Computed values

* W<sub>5</sub>Mo<sub>4</sub>, (100) film, about 9 Å thick, with Ta for the outermost W: r2SCAN (remark: doubtful) electronic density of states near the Fermi level (within about 0.2 eV) 0.763 states/eV per atom
* AgAl (P4/mmm), (100)-oriented surface, 12.8 Å film: r²SCAN+SOC electronic density of states near the Fermi level (within about 0.2 eV) 0.305 states/eV per atom
* In<sub>3</sub>Se<sub>4</sub> (C2/m): r²SCAN-L electronic density of states near the Fermi level (within about 0.2 eV) 0.189 states/eV per atom
* Na<sub>2</sub>TcI<sub>6</sub> (R-3): r²SCAN+rVV10 electronic density of states near the Fermi level (within about 0.2 eV) 1.204 states/eV per atom
* Sc<sub>3</sub>Rh<sub>2</sub> (P-3m1): OFR2 electronic density of states near the Fermi level (within about 0.2 eV) 0.741 states/eV per atom
* Hf<sub>2</sub>ZnC (Cmcm): r2SCAN electronic density of states near the Fermi level (within about 0.2 eV) 0.373 states/eV per atom
* LaPdBi<sub>2</sub>, (101) film, about 8 Å thick (on the ordered crystal's own axes), with Pb for the outermost Bi: LDA electronic density of states near the Fermi level (within about 0.2 eV) 0.507 states/eV per atom
* V5MnRu4 (P4/mmm): r2SCAN electronic density of states near the Fermi level (within about 0.2 eV) 1.268 states/eV per atom